crystal  symmetry  case  method  remark  ΔEf [eV]
Ga8P6AsSb  Amm2  neutral Ga-on-P antisite (site 3 of 3), 32-atom cell, from the pure elements  PET-OMat-S (machine-learned potential)  -  1.76
Mo3ReS6Se2  Pmm2  neutral S-on-Se antisite defect, 24-atom cell, from the pure elements  rev-vdW-DF2  doubtful: the cells may differ in a second way, such as a distortion that only some of them made, so their differences needn't come from the stated change  -0.77
TiAgAl2  P4/mmm  neutral Ti-on-Ag antisite defect, 32-atom cell, from the pure elements  DFT-PBEsol  -  0.05
LaAg2O4  C2/c  neutral O vacancy, 28-atom cell, from the pure elements  DFT-r2SCAN  doubtful: it includes the strain energy of another functional's geometry  1.02
Sc4AuSeS2  P2/m  neutral interstitial N atom, 32-atom cell, from the pure elements  DFT-PBEsol  -  -0.28
YRhPt  Imma  neutral Rh vacancy, 36-atom cell, from the pure elements  r2SCAN+SOC  doubtful: it includes the strain energy of another functional's geometry  2.13
SrPO3F  P21/c  neutral O vacancy (site 2 of 3), 24-atom cell, from the pure elements  DFT-HSE06  doubtful: it includes the strain energy of another functional's geometry  4.60
HfZrTiPd4As4  P1  neutral Pd vacancy (site 4 of 4), 33-atom cell, from the pure elements  DFT-PBEsol  -  1.16
Al4As3Sb  P3m1  neutral Al interstitial, 64-atom cell, from the pure elements  r2SCAN+D3(BJ)-ATM+SOC  doubtful: it includes the strain energy of another functional's geometry  3.02
Mg6RhAg  I4/mmm  neutral Rh-on-Mg antisite defect (13-fold site), 72-atom cell, from the pure elements  r2SCAN+D3(BJ)  doubtful  0.14
Ca2Ir3PdGe4  P-4m2  neutral interstitial B atom, 30-atom cell, from the pure elements  SevenNet-l3i5 (machine-learned potential)  -  0.49
CdAt3  C2  neutral At vacancy (site 2 of 4), 32-atom cell, Cd-rich  DFT-PBEsol  -  0.60
Cd2SnBr6  C2/m  neutral Sn vacancy, 36-atom cell, from the pure elements  DFT (LDA)  doubtful: it includes the strain energy of another functional's geometry  2.66
Hf6FeNi  C2/m  neutral Fe vacancy, 32-atom cell, from the pure elements  DFT-r2SCAN  -  0.66
BaAu2In  R-3m  neutral In interstitial, 32-atom cell, from the pure elements  PET-MAD-S 1.6 (machine-learned potential)  -  0.48
InAlB2P4  Pmm2  neutral Al-on-P antisite defect (site 2 of 3), 32-atom cell, from the pure elements  DFT-PBEsol  -  1.13